LAK on r²SCAN geometries predicts that a Zn atom (bonded to 4 O; to 5 O without the defect; 2.42 Å from the defect) at an O vacancy (charge 0; the missing O was bonded to 4 Zn; nearest metals Zn at 1.7 Å, Zn at 1.7 Å, Zn at 1.8 Å, Zn at 2.4 Å and Zn at 3.2 Å) in indium zinc oxide (amorphous, 1 In per 5 Zn) (remark: such values missed their lab check; a learned potential made the glass) has a ⁶⁷Zn NQCC (C_Q) of 41.7 MHz.
r²SCAN on HSE06 geometries gives the niobium–vacancy complex (Nb_Hf–V_O) in monoclinic hafnium oxide (charge +2, spin 1/2, on the O site with 3 Hf at a mean 2.08 Å, about C1 symmetry, nucleus: O with 1 Nb at 2.07 Å and 3 Hf at 2.17 to 2.36 Å, 2.07 Å from the atom with the most spin) a ¹⁷O quadrupolar coupling constant CQ of -1.61 MHz and a site spin magnetisation (Voronoi-cell integration) of 0.071 electrons.
HISS predicts that Na on Al's site in α-Al2O3 (space group R-3c) (net spin 3 μB at charge +1 and 2 μB at charge 0) (remark: the spin is unsure; the carrier changes its orbital on the way; such barriers missed their lab check, and real ones can be far lower) has a classical hole trapping barrier from configuration-coordinate potential energy curves, defect charge 0 before capture of 0.01 eV and a Marcus barrier for valence-band hole capture by the 0 charge state of 0.01 eV.
HSE06 gives vanadium replacing zirconium in monoclinic zirconia (space group P2₁/c, #14) (charge +2, spin 1/2, about C1 symmetry, nucleus: O with 3 Zr at 2.05 to 2.16 Å, 2.61 Å from the atom with the most spin) (remark: a lower, rearranged state exists) a spin-up minus spin-down p occupation in the atom's PAW sphere of 0.071 electrons.